Computed values

Cu2AlBSe4 (space group I-4) by r2SCAN → modulus of rigidity (G) 40 GPa, modulus of elasticity 104 GPa
Y2SbO2 (space group I4/mmm) by r2SCAN → modulus of rigidity (G) 36 GPa, modulus of elasticity 93 GPa
Ti4MoCo (space group Cmmm) by r2SCAN → modulus of rigidity (G) 60 GPa, modulus of elasticity 157 GPa
Ta3NiB3 (space group Cmcm) by r2SCAN → modulus of rigidity (G) 209 GPa, modulus of elasticity 506 GPa
Co2(TeO3)F2 (space group Pnma) by r²SCAN+U → modulus of rigidity (G) 44 GPa, modulus of elasticity 111 GPa
Sc2OsAu (space group Fm-3m) by r2SCAN → modulus of rigidity (G) 43 GPa, modulus of elasticity 119 GPa
FeGa3 (space group P42/mnm) by r2SCAN → modulus of rigidity (G) 75 GPa, modulus of elasticity 186 GPa
Sc6Co2Ge (space group Immm) by r2SCAN → modulus of rigidity (G) 43 GPa, modulus of elasticity 111 GPa
Ba3NiSb2O9 (space group P-3m1) by r2SCAN → modulus of rigidity (G) 87 GPa, modulus of elasticity 218 GPa
Ti5NbC3 (space group C2/m) by r2SCAN → modulus of rigidity (G) 119 GPa, modulus of elasticity 299 GPa
Mg2Rh3Si (space group Cmmm) by r2SCAN → modulus of rigidity (G) 89 GPa, modulus of elasticity 226 GPa
CsCl-type ScAl by r2SCAN → modulus of rigidity (G) 47 GPa, modulus of elasticity 119 GPa
HfZr2C3 (space group P-3m1) by r2SCAN → modulus of rigidity (G) 179 GPa, modulus of elasticity 428 GPa
Hf3TiN4 (space group R-3m) by r2SCAN → modulus of rigidity (G) 175 GPa, modulus of elasticity 433 GPa
CaF2 (space group Fm-3m) by r²SCAN+rVV10 → modulus of rigidity (G) 45 GPa, modulus of elasticity 117 GPa [measured: shear modulus = 42 GPa (polycrystal), Young's modulus = 96.5 GPa (single crystal)]
CuAlTe2 (space group I-42d) by r²SCAN+rVV10 → modulus of rigidity (G) 27 GPa, modulus of elasticity 70 GPa
ScTiP (space group P4/nmm), non-spin-polarized by r2SCAN → modulus of rigidity (G) 76.6 GPa, modulus of elasticity 192 GPa
MnFeAs (space group P-62m) by r2SCAN → modulus of rigidity (G) 48 GPa, modulus of elasticity 121 GPa
PrMnCoSi2 (space group I-4m2) by r2SCAN → modulus of rigidity (G) 84 GPa, modulus of elasticity 198 GPa
BaAs2 (space group Pc) by r2SCAN → modulus of rigidity (G) 19 GPa, modulus of elasticity 46 GPa
CsCu3O2 (space group P-3m1) by r2SCAN → modulus of rigidity (G) 10 GPa, modulus of elasticity 26 GPa
TaNbO4 (space group I41) by r2SCAN → modulus of rigidity (G) 92 GPa, modulus of elasticity 244 GPa
MnCu4Sn (space group F-43m) by r2SCAN → modulus of rigidity (G) 63 GPa, modulus of elasticity 163 GPa
Sc3AlC2 (space group P63/mmc) by r2SCAN → modulus of rigidity (G) 41 GPa, modulus of elasticity 106 GPa
Fe4Al3Si (space group P4/mmm) by r2SCAN → modulus of rigidity (G) 108 GPa, modulus of elasticity 266 GPa
Co5Ge (space group Cmmm) by r2SCAN → modulus of rigidity (G) 77 GPa, modulus of elasticity 203 GPa
Ca2FeN2 (space group C2/m) by r2SCAN → modulus of rigidity (G) 45 GPa, modulus of elasticity 114 GPa
Na4SnO4 (space group P-1) by r2SCAN → modulus of rigidity (G) 27 GPa, modulus of elasticity 68 GPa
LiBeSb (space group P63mc) by r2SCAN → modulus of rigidity (G) 51 GPa, modulus of elasticity 118 GPa
half-Heusler TaCoSn (space group F-43m) by r2SCAN → modulus of rigidity (G) 96 GPa, modulus of elasticity 243 GPa
FeSi-type CrSi by PBEsol → modulus of rigidity (G) 135 GPa, modulus of elasticity 336 GPa [measured: Young's modulus = 269.78 GPa]
HfPdH (space group P4/nmm) by r2SCAN → modulus of rigidity (G) 56 GPa, modulus of elasticity 150 GPa